Q: What does HISS give for Bi replacing Zr (Bi_Zr) in baddeleyite (zirconium oxide) (spin magnetic moments of 0 and 1 μB in charge states +1 and 0, respectively) (remark: one charge is never the lowest (negative U); the host also self-traps holes; such values missed their lab check)?
A: The Eem^vert (h⁺ capture, initial q = 0) is 1.51 eV and the E_opt (vertical), hole photoionization to the valence band from charge +1 is 4.00 eV.

Q: What does DFT-HSE06 give for C replacing O (C_O) in HZO (HfZrO4) (#7) (O site, 1 Hf + 2 Zr neighbours at a mean 2.11 Å, net moment 0 μB at charge 0 and 1 μB at charge -1, metastable form at charge -1) (remark: one charge is never the lowest (negative U); a lower electronic state was found; the host also self-traps holes; such energies were too low in their lab check)?
A: The Eem^vert (h⁺ capture, initial q = -1) is 1.68 eV.

Q: What does HISS give for substitutional Tc (Tc_Si) in diamond cubic silicon (spin magnetic moments of 1 and 0 μB in charge states 0 and -1, respectively) (remark: such values missed their lab check)?
A: The Eem for electron capture at q = 0 (vertical, if radiative) is 0.56 eV, the vertical excitation energy from the defect level to the CBM, initial charge state -1 is 0.71 eV, the Eem^vert (h⁺ capture, initial q = -1) is 0.71 eV and the E_opt (vertical), hole photoionization to the valence band from charge 0 is 0.86 eV.

Task: estimate the DD-r²SCAN result for the N interstitial (N_i) in carbon (C) (#227) (spin magnetic moments of 1 and 0 μB in charge states 0 and -1, respectively) (remark: such values missed their lab check).
Answer: Eem for electron capture at q = 0 (vertical, if radiative) 1.25 eV, vertical excitation energy from the defect level to the CBM, initial charge state -1 1.38 eV, Eem^vert (h⁺ capture, initial q = -1) 4.21 eV and E_opt (vertical), hole photoionization to the valence band from charge 0 4.33 eV

Task: estimate the DFT-r2SCAN result for the Al-vacancy pair (Al_Si–V_C) in 4H-silicon carbide (#186) (hk configuration, C(h) and Si(k) sites, total magnetic moment 1 μ_B for q = 0 and 0 μ_B for q = -1) (remark: the spin is unsure; such energies were too low in their lab check).
Answer: Eem for electron capture at q = 0 (vertical, if radiative) 0.08 eV, vertical excitation energy from the defect level to the CBM, initial charge state -1 1.07 eV, Eem^vert (h⁺ capture, initial q = -1) 1.54 eV and E_opt (vertical), hole photoionization to the valence band from charge 0 2.53 eV

Q: What does HISS give for Si on Hf's site next to Si on Hf's site in monoclinic HfO2 (P21/c) (net spin 1 μB at charge +1 and 0 μB at charge 0) (remark: such values missed their lab check)?
A: The Eem for electron capture at q = +1 (vertical, if radiative) is 3.20 eV.

Q: What does DFT-r2SCAN give for Os replacing Ti (Os_Ti) in rutile titania (spin magnetic moments of 3 and 2 μB in charge states +1 and 0, respectively) (remark: depends on the cell's size; the host also self-traps holes; such energies were too low in their lab check)?
A: The Eem^vert (h⁺ capture, initial q = 0) is 0.86 eV.

Q: What does HISS give for the S-vacancy pair (S_O–V_Ga) in monoclinic gallia (CN(Ga site) = 4 O at 1.84 Å on average, CN(O site) = 3 Ga at 1.87 Å on average, total moment 0 μ_B in the +3 charge state and 1 μ_B in the +2 charge state) (remark: it has rearranged away from the named sites; the same atoms are lower as another defect; one charge is never the lowest (negative U); the host also self-traps holes; such values missed their lab check)?
A: The Eem^vert (h⁺ capture, initial q = +2) is 2.38 eV.

Q: What does DFT-HSE06 give for Ru replacing Zn (Ru_Zn) in B4 zinc(II) oxide (spin magnetic moments of 1 and 0 μB in charge states +3 and +2, respectively) (remark: such energies were too low in their lab check)?
A: The Eem for electron capture at q = +3 (vertical, if radiative) is 1.46 eV and the E_opt (vertical), hole photoionization to the valence band from charge +3 is 1.08 eV.

Task: estimate the HISS result for an As monovacancy (V_As) in zinc-blende aluminum arsenide (spin magnetic moments of 0 and 1 μB in charge states +1 and 0, respectively) (remark: one charge is never the lowest (negative U); such values missed their lab check).
Answer: Eem for electron capture at q = +1 (vertical, if radiative) 0.20 eV, vertical excitation energy from the defect level to the CBM, initial charge state 0 1.35 eV, Eem^vert (h⁺ capture, initial q = 0) 1.02 eV and E_opt (vertical), hole photoionization to the valence band from charge +1 2.17 eV

Q: What does HISS give for Sb replacing N (Sb_N) in wurtzite aluminum nitride (#186) (total spin moment of 0 μB in the +4 charge state and 1 μB in the +3 charge state, with a metastable structure in the +3 charge state) (remark: one charge is never the lowest (negative U); the spin is unsure; a lower electronic state was found; an unsure charge correction; such values missed their lab check)?
A: The Eem for electron capture at q = +4 (vertical, if radiative) is 4.07 eV and the E_opt (vertical), hole photoionization to the valence band from charge +4 is 2.55 eV.

Task: estimate the DFT-HSE06 result for Ge replacing Y (Ge_Y) in cubic yttrium(III) oxide (Y sublattice position coordinated by 6 O atoms, mean separation 2.28 Å, total spin magnetization 1 μB (charge state -2), 0 μB (charge state -3)) (remark: the host also self-traps holes; such energies were too low in their lab check).
Answer: Eem^vert (h⁺ capture, initial q = -3) 4.36 eV

Q: What does DFT-HSE06 give for Co replacing La (Co_La) in hexagonal lanthanum(III) oxide (#164) (total spin moment of 3 μB in the -1 charge state and 2 μB in the -2 charge state, with a metastable structure in the -2 charge state) (remark: it has rearranged away from the named sites; the host also self-traps holes; such energies were too low in their lab check)?
A: The Eem^vert (h⁺ capture, initial q = -2) is 2.54 eV.

Q: What does DFT-HSE06 give for As on N's site next to F on N's site in wurtzite GaN (P63mc) (net spin 1 μB at charge +1 and 0 μB at charge 0) (remark: one charge is never the lowest (negative U); such energies were too low in their lab check)?
A: The Eem for electron capture at q = +1 (vertical, if radiative) is 0.21 eV, the vertical excitation energy from the defect level to the CBM, initial charge state 0 is 2.21 eV, the Eem^vert (h⁺ capture, initial q = 0) is 1.00 eV and the E_opt (vertical), hole photoionization to the valence band from charge +1 is 3.00 eV.

Q: What does DFT-HSE06 give for Cd replacing Ge (Cd_Ge) in rutile germanium oxide (spin magnetic moments of 1 and 0 μB in charge states -1 and -2, respectively) (remark: such energies were too low in their lab check)?
A: The Eem for electron capture at q = -1 (vertical, if radiative) is 1.56 eV, the vertical excitation energy from the defect level to the CBM, initial charge state -2 is 3.07 eV, the Eem^vert (h⁺ capture, initial q = -2) is 0.70 eV and the E_opt (vertical), hole photoionization to the valence band from charge -1 is 2.21 eV.

Task: estimate the HISS result for Ag on Si's site in alpha-quartz SiO2 (P3221) (net spin 1 μB at charge -2 and 0 μB at charge -3, in a metastable form at charge -2) (remark: an unsure charge correction; such values missed their lab check).
Answer: Eem for electron capture at q = -2 (vertical, if radiative) 0.77 eV, vertical excitation energy from the defect level to the CBM, initial charge state -3 4.02 eV, Eem^vert (h⁺ capture, initial q = -3) 4.95 eV and E_opt (vertical), hole photoionization to the valence band from charge -2 8.20 eV